crystal & space group & system & theory & result \\
\hline
RuCo$_2$Ni & #160 & (11-20) face, 7.6 Å thick film & PBEsol & mean nearest-neighbour distance 2.370 Å; extent of the slab's atomic coordinates along the surface normal 6.251 Å; shortest nearest-neighbor distance 2.312 Å \\
Ta2Co2Al & P4/mbm & (100) surface, 13.6 Å film & r2SCAN & mean nearest-neighbour distance 2.495 Å; extent of the slab's atomic coordinates along the surface normal 12.17 Å; shortest nearest-neighbor distance 2.410 Å \\
CsAuTe & #51 & (001) face, 7.3 Å thick film & HSE06 & mean nearest-neighbour distance 3.002 Å; extent of the slab's atomic coordinates along the surface normal 4.205 Å; shortest nearest-neighbor distance 2.611 Å \\
CaCu$_2$GeS$_4$ & #121 & (100) face, 5.8 Å thick film & HSE06 & mean nearest-neighbour distance 2.302 Å; extent of the slab's atomic coordinates along the surface normal 5.400 Å; shortest nearest-neighbor distance 2.212 Å \\
Si$_2$C & #141 & (110) face, 5.7 Å thick film & r2SCAN & mean nearest-neighbour distance 1.830 Å; extent of the slab's atomic coordinates along the surface normal 4.239 Å; shortest nearest-neighbor distance 1.727 Å \\
TiP$_2$O$_6$F$_2$ & #164 & 2D sheet, 3 layers thick & HSE06+D3 & mean nearest-neighbour distance 1.546 Å; thickness d from the bottommost to the topmost atom 18.44 Å; average interlayer distance d 6.156 Å \\
SrCa$_2$Au & #99 & (110) face, 8.0 Å thick film & r2SCAN & mean nearest-neighbour distance 3.269 Å; extent of the slab's atomic coordinates along the surface normal 5.632 Å; shortest nearest-neighbor distance 2.951 Å \\
LuIrAl & #189 & (10-10) face, 17.9 Å thick film & r2SCAN & mean nearest-neighbour distance 2.661 Å; extent of the slab's atomic coordinates along the surface normal 16.75 Å; shortest nearest-neighbor distance 2.518 Å \\
Ba$_2$Au$_2$Sn & #71 & (010) face, 12.8 Å thick film & r2SCAN & mean nearest-neighbour distance 3.039 Å; extent of the slab's atomic coordinates along the surface normal 12.51 Å; shortest nearest-neighbor distance 2.809 Å \\
SrPt$_2$GaAl & #119 & (100) face, 6.3 Å thick film & r2SCAN & mean nearest-neighbour distance 2.636 Å; extent of the slab's atomic coordinates along the surface normal 4.135 Å; shortest nearest-neighbor distance 2.458 Å \\
MgHfN2 & R-3m & (10-10) surface, 4.6 Å film & PBEsol & mean nearest-neighbour distance 2.041 Å; extent of the slab's atomic coordinates along the surface normal 4.736 Å; shortest nearest-neighbor distance 1.976 Å \\
AlNbO$_4$ & #15 & (010) face, 10.1 Å thick film & HSE06 & mean nearest-neighbour distance 1.825 Å; extent of the slab's atomic coordinates along the surface normal 9.407 Å; shortest nearest-neighbor distance 1.734 Å \\